First-principles data

TASK on r²SCAN geometries predicts that 3C-SiC (F-43m) with Zn on 6.25% of the C sites (3.0×10²¹ cm⁻³) (periodic array of neutral dopants, at the undoped r2SCAN lattice, no spin-orbit coupling) (remark: not checked against measurements; the valence band edge is ill-defined) has a mean energy of the minority-spin Zn p level in the conduction band (above the valence band edge) of 2.13 eV, a bottom of the minority-spin Zn p level in the conduction band (above the valence band edge) of 1.93 eV, a top of the minority-spin Zn p level in the conduction band (above the valence band edge) of 2.40 eV, a filling of the minority-spin Zn p level in the conduction band of 0.0 % and a share on Zn of the minority-spin Zn p level in the conduction band of 29 %.
r²SCAN gives 3C-SiC (F-43m) with Zn on 3.12% of the C sites (1.5×10²¹ cm⁻³) (periodic array of neutral dopants, at the undoped r2SCAN lattice, no spin-orbit coupling) (remark: not checked against measurements; the valence band edge is ill-defined) a mean energy of the minority-spin Zn p level in the conduction band (above the valence band edge) of 1.92 eV, a bottom of the minority-spin Zn p level in the conduction band (above the valence band edge) of 1.82 eV, a top of the minority-spin Zn p level in the conduction band (above the valence band edge) of 2.07 eV, a filling of the minority-spin Zn p level in the conduction band of 1.0 % and a share on Zn of the minority-spin Zn p level in the conduction band of 28 %.